Calculated properties

an isolated pair of neutral N and Ca atoms, lowest electronic state found, classical scattering by the repulsive part of the potential, by centre-of-mass energy by scalar-relativistic PBE0 (remark: not checked against measurements) => cross section for momentum transfer at an energy of 100 eV 2.01 Å²
gas-phase reaction Sn(Me-amd)2 + H2O → Sn(OH)(Me-amd) + HMe-amd, Me-amd: N,N'-dimethylacetamidinato by PBE0-D3(BJ) (remark: not checked against measurements; the saddle lies below the separated products; the reactants first form a complex; the barrier from the reactants' complex may be much higher) => apparent enthalpy barrier of the single step at 298 K, relative to infinitely separated reactants -26.9 kJ mol⁻¹, entropic term ΔS‡ of the one-step barrier at 298 K and 1 bar, measured from separated reactants -173 J/(mol K)
initially bare Ir(111), after adsorbing 11.8 N per nm², reaction 1/2 N2(g) → N(surface), 0.76 nm² cell by r2SCAN+rVV10 (remark: this method missed its lab check) => avg. reaction energy, zero to current coverage 0.46 eV, coverage-averaged reaction energy, 7.9 nm⁻² → this coverage 1.18 eV
amorphous SiO₂ with 4.1 OH per 100 Å² of surface, tricarbonyl(1,3-cyclohexadiene)ruthenium adsorbed, 1.45 nm² of surface per supercell by r2SCAN+rVV10 (remark: one patch of a glass that a learned potential made; the slab has a lower form) => shortest distance from the molecule's O to the surface's H 1.79 Å, Bader charge of the adsorbate 0.03 e
amorphous indium gallium zinc oxide with an atomic ratio of In:Ga:Zn = 2:1:2, O atom (bonded to 3 In and 1 Zn at 2.04 to 2.40 Å), quenched structure 4, no defects by r2SCAN with semicore states (remark: such values missed their lab check; a learned potential made the glass; the sign means little, as η is near 1) => nuclear quadrupole coupling constant C_Q of ¹⁷O -3.30 MHz
aqueous half-reaction [MoO2Cl2(OH)]²⁻ + H2O + H⁺ + e⁻ ⇌ [MoCl2(OH)4]²⁻ by PBE0-D3(BJ)/SMD//B3LYP-D4 with 12 explicit outer waters (remark: the method's mean absolute error on like measurements is 0.19 V) => standard electrode potential relative to the standard hydrogen electrode (SHE) -0.07 V
dissociation of an isolated Co(O)H₂ molecule into Co(O)H and H⁻ upon capture of a free electron by r2SCAN-D4//ωB97X-D3(BJ) (remark: not checked against measurements; the double hybrid and the other functionals disagree; a species has a lower, rearranged form; the neutral has a lower form) => thermodynamic threshold energy at 0 K 1.16 eV
zircon (ZrSiO₄), hydrogen substituting for oxygen, chemical potentials referenced to the elemental phases by HSE06 (remark: not checked against measurements) => formation energy for EF in the middle of the band gap 4.38 eV, q minimizing the formation energy E_f(q) at EF = Eg/2 above the VBM 1 e, formation energy in the +1 charge state with the Fermi level at the valence band maximum 1.16 eV, formation energy in the -1 charge state with the Fermi level at the valence band maximum 11.99 eV
gas-phase reaction Al(CH3)2Br → Al(CH2)Br + CH4 by transition-state theory on PBE0-D3(BJ) with Lindemann falloff (remark: the same calculation in ωB97M-V missed its lab check on main-group rates) => log10 k(T, p) in s⁻¹ for T = 300 °C, p = 100 Pa, bath gas N₂ -16.9
Mg solute at the Cu(111)∥BLG coincidence-lattice interface, most stable site, one solute atom per 0.66 nm², matched at 12:13 surface cells, rotated by 16.1°, graphene strained by -1.5% and -1.5% by r2SCAN+rVV10 (remark: an idealized interface, with no sites tried inside the graphene) => shortest Mg–Cu interatomic distance involving the solute 2.62 Å, shortest Mg–C interatomic distance involving the solute 2.81 Å, Bader partial charge of the Mg impurity atom 1.55 e, volume of the Voronoi polyhedron around the Mg solute 16.0 Å³
clean monoclinic ZrO₂(001) surface, etch step HBr(g) → Br (on 2 Zr) + H (on 1 O) (HBr splitting its H-Br bond, starting over Zr and O), simulation box with 1.07 nm² in-plane area by rev-vdW-DF2//r2SCAN+rVV10 (remark: not checked against measurements; the surface is metastable, as it has a lower form) => reaction energy ΔEr (product relative to isolated reactants) -2.05 eV
Al(CH₃CH(CH₂)CH₃)Br₂/γ-TiAl(110) (Al termination) by detailed balance with unit sticking on rev-vdW-DF2 (remark: this method missed its lab check on binding energies) => log10 k_des(200 °C) in s⁻¹ -2.2, log10 k_des(300 °C) in s⁻¹ 1.3, log10 k_des(400 °C) in s⁻¹ 3.7
one Mo atom on free-standing monolayer 1H-MoS2 with a vacancy of one Mo and three of its S neighbours (cut from the upper face), adsorbed state reached from the upper face, periodic substrate layer of 77 atoms by r2SCAN+rVV10 => highest occupied level relative to vacuum on the atom side -5.79 eV, LUMO level, with the atom-side vacuum level as zero -5.16 eV
asymmetric 52.2° grain boundary (3 -4 0)/(2 -11 10) (Σ75) in bcc W by r2SCAN => Vxs/A 0.27 Å, shortest W–W interatomic distance 2.43 Å
Mo_Ni in the outermost plane of δ-Ni₂Si(100) (Ni termination), cell edges b₀ < a₀ < c₀ by r2SCAN+rVV10 on rescaled rev-vdW-DF2 geometries (remark: the same calculation in rev-vdW-DF2 missed its lab check on pure metals; the clean slab may be magnetic) => E_sub (Mo from Mo(s), Ni to FM Ni(s)) 1.73 eV
polar orthorhombic (Pca21) ZrO₂ with Al on 6.25% of the cation sites and Ta on 6.25% of the cation sites, (001) film, equibiaxial strain 0%, one SQS realization, cell contents Zr₂₈Al₂Ta₂O₆₄ by r2SCAN (remark: not checked against measurements) => tr(ε^S)/3 (static, relative) 27.3, static dielectric constant normal to the film at fixed strain 31.2, one third of the trace of the optical dielectric tensor 4.97, κ along the long axis a (static, fixed strain) 21.0, static relative permittivity εr along the b axis at constant strain 29.6, εcc(0) at fixed strain, c being the polar axis 31.2